Calculated properties

- monoclinic CaGd2Te4 (space group P2/m): r2SCAN+rVV10 density 5.91 g/cm³, energy above competing phases 20 meV/atom, cohesive energy 4.68 eV/atom